Simulation summary

Within r²SCAN, tetragonal OsV2O6 (P-421m, tetragonal) is found to have a theoretical band gap of 0.0 eV.
tetragonal Mn4AlB5O12Te (I-4, tetragonal) was studied in r2SCAN+U, where its volume equals 11 Å³ per atom.
Within r2SCAN+rVV10, vanadium dioxide(M1) is found to have a density of 4.76 g/cm³, a cohesive energy of 6.22 eV/atom and a states at Fermi level of 0.412 per eV per atom. Experiment gives it a density of 4.65 g/cm³ (monoclinic, X-ray density) and a cohesive energy of 5.96 eV per atom (heats of formation).
Cu3AgPO2 (P1) was studied in r2SCAN+rVV10, where its formation energy equals -0.8 eV per atom.
trigonal Al4Ge3SiSe4 (P3m1, trigonal) was studied in r2SCAN+rVV10, where its formation energy equals -0.6 eV per atom.
Within r²SCAN, orthorhombic La3AgO5 (Pbcm, orthorhombic) is found to have a formation energy of -3.1 eV per atom.
the (110) zinc silicate phase II surface was studied in r²SCAN, where its surface energy equals 1.1 J/m².
Within r²SCAN, Sc6Ir2B (P4/mmm) is found to have a formation energy of -0.5 eV per atom.
Ti3AlP4 (P-6m2) was studied in r2SCAN+rVV10, where its theoretical band gap equals 0.0 eV.
Within r2SCAN+U, NaCoTaO4 (P1) is found to have a formation energy of -2.4 eV per atom.
Within r²SCAN, monoclinic CaY2Ag2O5 (P21/m, monoclinic) is found to have a density of 5.35 g/cm³, an energy above competing phases of 8 meV/atom and a cohesive energy of 5.65 eV/atom.
Within GGA-PBEsol, CdPo (Pnnm) is found to have a formation energy of -0.2 eV per atom.
Within r2SCAN+rVV10, trigonal PdScAlTe5 (P3m1, trigonal) is found to have a formation energy of -0.7 eV per atom.
monoclinic Ga2ZrO3 (P21/c, monoclinic) was studied in r²SCAN, where its volume equals 14 Å³ per atom.
triclinic BiCrBPTe6 (P1, triclinic) was studied in r2SCAN+rVV10, where its largest atomic moment equals 3.09 μB, its magnetisation equals 0.12 T and its lead of parallel spins over the best other order equals 6 meV per magnetic atom.
Within r²SCAN, rhombohedral MnZrO3 (R3c, rhombohedral) is found to have a largest atomic moment of 4.09 μB, a magnetisation of 0.00 T and a lead of parallel spins over the best other order of -48 meV per magnetic atom.
Within r²SCAN, orthorhombic KLaSi (Cmcm, orthorhombic) (remark: the magnetic order is undecided) is found to have a net magnetic moment of 0.0 μB per atom.
Within r²SCAN, Zn2WO4 (R3m) (no spin) is found to have a volume of 12 Å³ per atom.
Within r²SCAN, monoclinic CuMnS4 (P21/c, monoclinic) is found to have a net magnetic moment of 0.7 μB per atom.
trigonal In2Ga4O9 (P-3c1, trigonal) was studied in evGW0, where its theoretical band gap equals 4.4 eV.
Within r²SCAN, rhombohedral strontium hexafluorosilicate (R-3m, rhombohedral) is found to have a net magnetic moment of 0.0 μB per atom.
SnV2O4 (P21/c) was studied in r2SCAN+U+rVV10, where its volume equals 13 Å³ per atom.
LaMn3V4O12 (Im-3) was studied in r2SCAN+U fit to orders, where its magnon bandwidth by the fit to orders equals 213 meV, its Curie-Weiss temperature by the fit to orders equals 373 K, its mean-field Curie temperature by the fit to orders equals 472 K and its spin-wave stiffness by the fit to orders equals 116 meV Å².
Within r²SCAN, orthorhombic YTiN (Cmcm, orthorhombic) is found to have a formation energy of -1.2 eV per atom.